First-principles data

With RPBE//rev-vdW-DF2, we obtain for the formation of CH2OH* and H* from CH3OH* on the Mo(110) slab with Cp preadsorbed at a surface density of 2.3 nm⁻² (1.75 nm² cell) an E_a of the reverse step, with the products adsorbed apart as the reference of 1.10 eV. Calculations on the reaction O-H* + Hf(NEtMe)4 → O-Hf(NEtMe)3* + HNEtMe (first ligand exchange) on hydroxylated β-Ga2O3(010) surface (5.8 terminal OH nm⁻², 5.8 bridging OH nm⁻²) (1.37 nm² cell) with RPBE//r2SCAN+rVV10 (remark: not checked against measurements) yield an energy of adsorption before reaction, with negative values for bound states of 1.16 eV, a reaction energy from separated reactants to separated products of -0.22 eV, a reaction energy at the most stable site found, from separated reactants to separated products of -0.13 eV, a product-complex energy relative to the separated reactants (products adsorbed, not yet desorbed) of 0.67 eV and a ΔE_des of the gaseous product of -0.88 eV. Calculations on hydrogen interstitial (H_i) in amorphous Ga-Zn oxide with Ga:Zn = 1:1 (charge +1, as a hydroxyl whose O is bonded to Ga at 1.88 Å, Zn at 2.00 Å, with the next O 2.74 Å from H) with r2SCAN (remark: a learned potential made the glass; this method's wavenumbers just missed their lab check) yield a ν_O-H (harmonic) of 3759 cm⁻¹, an interatomic distance of the O–H bond of 0.966 Å and a Bader charge of H of 0.58 e. With PBE0-D3(BJ)//ωB97X-D3(BJ), we obtain for the reaction InHF2(g) + e⁻ → InF2⁻(g) + H(g) (remark: not checked against measurements) a thermodynamic energy threshold E_thr at 0 K of -0.29 eV. Calculations on a Zn atom (bonded to 3 O; 3.87 Å from the defect) at interstitial H (charge -1; as H on metal; nearest metals Zn at 1.6 Å, Zn at 1.8 Å, Zn at 3.3 Å, Ga at 3.4 Å and Ga at 3.7 Å) in low-density non-crystalline InGaZnO4 (mass density 5.24 g/cm³) with LAK on r2SCAN geometries (remark: such values missed their lab check; a learned potential made the glass; usually not the lowest form at this charge) yield a ⁶⁷Zn C_Q of 47.8 MHz. Calculations on the reaction Si-N + CH3OH → Si-OCH3 + H-N of one molecule with one Si-N bond in amorphous SiN:H network in which H makes up 20% of the atoms (Si44N62H26 cell) (at one 1.76 Å bond picked as typical, with the attacked Si bonded to 4 N, and the leaving N to 3 Si at angles of 120° and 122° to the bond) with transition-state theory on r2SCAN+rVV10 (remark: not checked against measurements; the glass is a bond-switching model; other bonds change too; the highest of 2 saddles; rough, as the saddle's unstable mode wasn't resolved; the attacked bond doesn't fully break; includes a lasting rearrangement of the glass; a higher saddle may lie on the way; no tunnelling or back reaction) yield a log10 of the reaction rate per bond in s⁻¹ at 400 °C, in equilibrium with the gas at 1 bar of -22.3 and a log10 of the reaction rate per bond in s⁻¹ at 900 °C, in equilibrium with the gas at 1 bar of -11.5. With r2SCAN+rVV10//rev-vdW-DF2, we obtain for surface-bound SiH3SiH2 on (10-11)-oriented hexagonal MoSi2 with silicon termination (remark: the same calculation in rev-vdW-DF2 missed its lab check; a bond is so stretched that an adsorbate may be little more than its pieces; some starts fell apart, so it may be short-lived) a reaction energy of formation from gaseous SiH4 and gaseous H2 of -1.12 eV. With r2SCAN + a Boltzmann size-effect model, we obtain for Ga2IrLi (Fm-3m) (averaged over orientations, single crystal with fully diffuse surfaces) (remark: not checked against measurements; its bulk resistivity comes from a calculation that missed its lab check) a ρ(295 K) of a square wire, w = h = 5 nm of 33.8 uOhm cm, a ρ(295 K) of a square wire, w = h = 10 nm of 25.4 uOhm cm, a ρ(295 K) of a square wire, w = h = 20 nm of 21.3 uOhm cm and a ρ(295 K) of a square wire, w = h = 50 nm of 19.0 uOhm cm. With BEEF-vdW on rescaled rev-vdW-DF2 geometries, we obtain for one Sb atom replacing one Si atom 0.6 Å under the Si-terminated (111) face of TiSi2 in the C54 structure (axes a < b < c, Sb relaxes off the site) (remark: the same calculation in rev-vdW-DF2 missed its lab check on pure metals; the clean surface is partly reconstructed) a substitutional impurity formation energy (μ_Sb set by gaseous SbH3 minus 3/2 H2, μ_Si by bulk solid Si) of -1.55 eV and a segregation energy ΔE_seg referenced to a like site 4.4 Å beneath the surface (negative values favour this site) of -1.54 eV. Calculations on the Na + Te system (two neutral atoms in free space) (lowest electronic state found, relative to the separate atoms) with scalar-relativistic ωB97M-V (remark: not checked against measurements) yield an interaction potential at an internuclear distance of 2.2 Å of -0.791 eV and an interaction potential at an internuclear distance of 2.4 Å of -1.725 eV. With binary-encounter-Bethe (BEB) theory on Hartree-Fock orbitals with an ωB97M-V threshold, we obtain for gaseous GeHEt2 (name: diethylhydridogermanium) (remark: not checked against measurements) a peak total electron-impact ionisation cross-section of 15.2 Å² and an electron energy at the peak of the ionisation cross section of 68 eV. Calculations on an O atom (bonded to 1 In and 3 Zn; to 2 In and 3 Zn without the defect; 3.56 Å from the defect) at interstitial H (charge -1; as a hydroxyl; nearest metals In at 2.3 Å, Zn at 2.4 Å, Zn at 2.6 Å, In at 2.7 Å and Zn at 2.7 Å) in In-Zn-O in the amorphous phase (In:Zn at. ratio 1:3) with r2SCAN (remark: not checked against measurements; a learned potential made the glass; it may ionize in a larger cell; metals trap two of the electrons, and in HSE06 such forms are almost never as stable as charge +1; without the cell's charged background, about 0.2 eV higher per unit of positive charge; with the core hole its sign may differ) yield an initial-state contribution to the O 1s binding energy shift from the average over O atoms in the defect-free film of -0.01 eV and a defect-induced initial-state shift in the O 1s binding energy of the same atom of -0.26 eV. Calculations on diffusion of the N_C-Va_C complex in 4H-carborundum (P63mc) (path: the lowest for long-range travel within one plane, charge -1) with HSE06 (remark: not checked against measurements) yield a diffusion energy barrier of 3.85 eV. With r2SCAN + defect scattering theory, we obtain for platinum monosilicide (Pnma) (remark: not checked against measurements; the crystal distorts easily, so it may depend on the cell) a residual resistivity per at.% excess Pt in the dilute limit, with Si vacancies as the compensating defect of 33.6 uOhm cm and a residual resistivity per at.% excess Si in the dilute limit, with Pt vacancies as the compensating defect of 73.2 uOhm cm. Calculations on Ta3Ru5B2 (P4/mbm) (r2SCAN structure) with r2SCAN yield a product of bulk resistivity and electron mean free path for current along a, with constant mean free path of 243 ×10⁻¹⁶ Ω m², a (ρ₀λ)_c, constant mean free path of 15.3 ×10⁻¹⁶ Ω m² and a resistivity-mean free path product ρλ in the constant-λ approximation (from the orientationally averaged conductivity) of 40.8 ×10⁻¹⁶ Ω m². With r2SCAN, we obtain for an O atom (bonded to 3 In; 3.26 Å from the defect) at interstitial H (charge +1; as a hydroxyl; nearest metals Ga at 2.4 Å, In at 2.7 Å, Ga at 2.8 Å, Ga at 3.0 Å and In at 3.2 Å) in In-Ga-O in the amorphous phase (In:Ga at. ratio 2:1) (remark: not checked against measurements; a learned potential made the glass; without the cell's charged background, about 0.2 eV higher per unit of positive charge; with the core hole its sign may differ) an initial-state contribution to the O 1s binding energy shift from the average over O atoms in the defect-free film of -0.39 eV and a defect-induced initial-state shift in the O 1s binding energy of the same atom of 0.03 eV. Calculations on aniline adsorbed on amorphous Si3N4 with 4.3 NH2 and 4.3 NH per nm² (coverage 0.86 per nm², intact) with r2SCAN+rVV10 (remark: one small patch, and a learned potential made the glass; the surface is metastable, as it has a lower form) yield an adsorbate charge state from Bader charge analysis (net charge, electron gain negative) of -0.02 e and a vacuum level shift upon adsorption of 0.49 eV. With HSE06, we obtain for an Ag interstitial defect in gallium mononitride (in its lowest form at each charge) (remark: not checked against measurements) a hydrostatic strain-induced shift in formation energy for charge state q = +1 at ΔV/V = -1.5%, with E_F at the valence band maximum of 368 meV, a hydrostatic strain-induced shift in formation energy for charge state q = +1 at ΔV/V = +1.5%, with E_F at the valence band maximum of -354 meV, a strain-induced shift in formation energy under -2% in-plane biaxial strain on (001), q = +1, E_F = E_VBM of 650 meV, a strain-induced shift in formation energy under +2% in-plane biaxial strain on (001), q = +1, E_F = E_VBM of -521 meV, a formation enthalpy change of the defect in charge state +1 with uniaxial loading along [100] to -1% strain, preferred orientation, Fermi energy at the valence-band edge of 136 meV and a formation enthalpy change of the defect in charge state +1 with uniaxial loading along [100] to +1% strain, preferred orientation, Fermi energy at the valence-band edge of -82 meV. Calculations on Mo on Hf's site in monoclinic HfO2 (P21/c) (charge -1, spin 3/2, about C1 symmetry, nucleus: Hf with 7 O at 2.05 to 2.26 Å, 3.38 Å from the atom with the most spin) with r2SCAN on HSE06 geometries yield an integrated spin magnetization in the atom's Voronoi volume of 0.004 electrons. Calculations on Na diffusion by exchange with a vacancy in zirconium(III) nitride (Fm-3m) (on Zr's site, paired with a vacancy of Zr) with PBEsol on r2SCAN geometries (remark: not checked against measurements; activation energies built on it missed their lab check) yield a migration barrier in all three dimensions of 3.99 eV and a highest transition-state energy among the impurity hops, referenced to the ground-state impurity–vacancy complex of 2.29 eV. Calculations on the band of the N-N stretch of NH2 bonded to N and Ru (mixed with the skeletal bend at Ru bonded to N and 9 Ru; one mode per cell) at the reacting site after the step N2H4 → NHNH2* + H* (N2H4 dissociates at a bond to H) on bare Ru(0001) (1.0 nm² cell) with r2SCAN+rVV10 (remark: the product may have lower forms) yield an average length of the bonds undergoing the stretching vibration of 1.446 Å, a Cartesian interatomic force constant along the bond of 16.9 eV/Å² and a contribution of the assigned motion to the band of 70 %. With DLPNO-CCSD(T)/CBS//B3LYP-D4 plus ωB97M-V/SMD solvation, we obtain for the SiH2F(GeH3) + H2O reaction yielding SiH2F(OH) + GeH4 in water (undissociated molecules at 1 mol/L in pure water, no explicit solvent) (remark: checked against only a few measurements) a ΔG at 25 °C of -101.0 kJ mol⁻¹. Calculations on gaseous InH(NEt2) (name: (diethylamido)hydridoindium) with ωB97M-V//ωB97X-D3(BJ) (remark: not checked against measurements) yield a first vertical ionization energy of 7.37 eV, an adiabatic ionization energy (AIE) of 5.98 eV, an EA_vert of 1.10 eV, an electron affinity E(optimized neutral) − E(optimized anion) of 1.66 eV and a VDE of the anion of 2.00 eV. With DD-PBE0, we obtain for hydrogen interstitial (H_i) in amorphous Ga-Zn oxide with Ga:Zn = 1:5 (Fermi level at the conduction band minimum, against ½H2) (remark: a learned potential made the glass; not checked against measurements; some of its traps are shallow in r2SCAN, and may ionise in a larger cell) a σ(E_f) over sites, q = -1 of 0.29 eV. Calculations on perovskite SrTiO3 with 4 Sr replaced by Ca in a supercell of 8 formula units (one quasi-random cell, (001) film clamped to the lattice of SrRuO3, space group Pm, pseudocubic axes a ≤ b) with PBEsol (remark: not checked against measurements; the perovskite cell's tilts and polarity may come from its cation order; for one orientation of the dopants) yield an average cation–anion–cation bond angle between linked octahedra of 160.2 degrees. Calculations on a Zn atom (neighbours O at 2.04, 2.04, 2.07 and 2.20 Å; H at 1.72 Å; nearest metal Zn at 2.86 Å; 1.72 Å from the defect) at an O vacancy holding two H (charge +2; as one H on metal and a hydroxyl; the missing O was bonded to 2 In and 2 Zn; nearest metals In at 2.0 Å, Zn at 2.1 Å, In at 2.7 Å, Zn at 3.3 Å and Zn at 3.4 Å) in In-Zn-O in the amorphous phase (In:Zn at. ratio 2:1) with LAK ΔSCF on r2SCAN geometries (remark: not checked against measurements; a learned potential made the glass; without the cell's charged background, about 0.2 eV higher per unit of positive charge) yield a Zn 2p chemical shift in binding energy, referenced to the average of all Zn sites in the defect-free film of 0.00 eV. With PBEsol, we obtain for perovskite-type BiScO3 (stress-free, space group R3c, pseudocubic axes a ≤ b ≤ c) (remark: not checked against measurements; the cell is polar, so this may be a frozen ferroelectric's response) an ionic polarization P_ion (nominal charges) of 71.8 μC/cm2. With CCSD(T) with measured sublimation enthalpies, we obtain for the reaction Ir(EtCp)(cod)(g) + 9/2 CH3CH(CH3)OH(g) → Ir(s) + 9/2 CH3C(CH3)O(g) + 15/2 C2H4(g) (cod: 1,5-cyclooctadiene) a reaction enthalpy at 298 K of 5.39 eV. Calculations on the adsorbed product of the step OH* + aniline → NHPh* + H2O on (-111)-oriented monoclinic ZrO2 after surface hydroxylation (4.5 × 10¹⁴ OH/cm² in bridging sites) (coverage 0.75 per nm²) with r2SCAN on r2SCAN+rVV10 geometries (remark: the product may have lower forms) yield an adsorption-induced vacuum level shift ΔE_vac (relative to the surface without adsorbate) of -0.01 eV. Calculations on a Ga atom (neighbours O at 1.89, 1.89 and 1.91 Å; H at 1.84 Å; nearest metal Ga at 2.63 Å; 1.7 Å from the defect) at an O vacancy holding one H (charge 0; as H on metal; the missing O was bonded to 3 Ga; nearest metals Ga at 1.7 Å, Ga at 1.9 Å, Ga at 2.1 Å, Ga at 3.4 Å and Ga at 3.5 Å) in Ga-Zn-O in the amorphous phase (Ga:Zn at. ratio 5:1) with LAK on r2SCAN geometries (remark: not checked against measurements; a learned potential made the glass; it may ionize in a larger cell; the isotropic part lacks core polarization; this form is never the stable one in HSE06) yield an A_iso(⁶⁹Ga) of 818 MHz, a principal hyperfine parameter A_ii(⁶⁹Ga), smallest by absolute value of 780 MHz, an intermediate-magnitude principal value of the ⁶⁹Ga hyperfine tensor of 786 MHz and a principal ⁶⁹Ga hyperfine coupling constant of largest magnitude of 887 MHz. With RPBE on rescaled r2SCAN geometries, we obtain for a freestanding 2.16-nm-thick (0001)-oriented thin film of tantalum(III) nitride (P-6m2) (15 atomic layers, both faces Ta-terminated) (remark: functionals differ widely on its moments) a maximum magnetic moment per atomic site of 0.00 Bohr magnetons. Calculations on a single interstitial Cu atom in a-GeO2 (Fermi level at mid-gap) with DD-PBE0 on r2SCAN geometries (remark: not checked against measurements; a learned potential made the glass) yield a most stable charge state of 1 e.